At the DFT (r2SCAN) level, the (100) tetragonal Au6AgIn2 surface (P42/mnm) (8.9 Å film) shows a work function of 4.51 eV.
According to hybrid DFT (HSE06), the (100) tetragonal LaY2In surface (I-4m2) (4.8 Å film) has a work function of 2.66 eV.
At the DFT (PBEsol) level, the (100) orthorhombic TiCoGeSi surface (Pmn21) (5.7 Å film) shows a work function of 4.49 eV.
According to DFT-LDA, the (010) monoclinic MgIrP surface (P21/c) (5.2 Å film) has a work function of 4.54 eV.
At the rSCAN level, a two-dimensional (2D) nanosheet of NbPtSe2Te2 (remark: doubtful) shows a work function of 4.57 eV.
According to DFT (r2SCAN), the (110) tetragonal Ti5Ru surface (P4/mmm) (8.5 Å film) has a work function of 4.14 eV.
According to DFT (r2SCAN), the (010) orthorhombic titanium monoaluminide surface (Pmma) (13.5 Å film) has a work function of 4.02 eV.
According to DFT (PBEsol), a (110) film of Ta3Ag2 (about 7 Å thick, with Cd for the outermost Ag) has a work function of 4.63 eV.
At the hybrid DFT (HSE06) level, a two-dimensional (2D) nanosheet of monoclinic TaMoS3Te (P2/m) (1 layer) (remark: doubtful) shows a work function of 5.07 eV.
At the hybrid DFT (HSE06) level, the (101) tetragonal TiRu5Si4 surface (P4/mmm) (5.8 Å film) shows a work function of 4.14 eV.
At the r2SCAN+SOC level, the (001) tetragonal Hf4TiN5 surface (I4/m) (6.7 Å film) shows a work function of 2.18 eV.
According to HSE12s, the (001) orthorhombic BaSr2Pd surface (Cmcm) (15.5 Å film) has a work function of 2.45 eV.
According to r2SCAN+rVV10, the (100) orthorhombic CrRu3 surface (Imm2) (6.7 Å film) (remark: doubtful: the cells may be in different spin or electronic states, so their differences needn't come from the stated change) has a work function of 4.39 eV.
According to vdW-DF2, the (010) surface of Sc3AsSe2 (C2/m) (11.5 Å film) has a work function of 3.90 eV.
According to hybrid DFT (HSE06), the (001) tetragonal ScTiSi surface (P4/nmm) (7.2 Å film) (remark: doubtful) has a work function of 3.12 eV.
At the DFT (r2SCAN) level, the (100) tetragonal Ir5Rh4 surface (I4/mmm) (12.1 Å film) shows a work function of 4.69 eV.
At the BEEF-vdW level, the (110) monoclinic In4HgTe3 surface (P2/c) (11.1 Å film) shows a work function of 4.62 eV.
According to r2SCAN+SOC, the (001) surface of Ta2WGe6 (C222) (20.1 Å film) has a work function of 4.30 eV.
According to hybrid DFT (HSE06), the (001) surface of Hf2Zn3 (Cmcm) (8.4 Å film) has a work function of 4.34 eV.
At the DFT (PBEsol) level, the (100) tetragonal BeZnGe2As4 surface (I-42m) (13.8 Å film) shows a work function of 4.53 eV.
According to DFT (r2SCAN), the (110) tetragonal vanadium(IV) oxide surface (I4/m) (14.1 Å film) has a work function of 5.83 eV. Experiment gives VO2 (P21/c) a work function of 4.81 eV.
At the DFT (r2SCAN) level, the (100) tetragonal YMnPdSi2 surface (I-4m2) (4.0 Å film) shows a work function of 4.24 eV.
At the hybrid DFT (HSE06) level, a (100) film of Au4Ag5In (about 7 Å thick (on the ordered crystal's own axes), with Li for the outermost Ag) shows a work function of 3.53 eV.
At the DFT (PBEsol) level, a (110) film of WMoGe4 (about 9 Å thick, with V for the outermost Mo) shows a work function of 4.32 eV.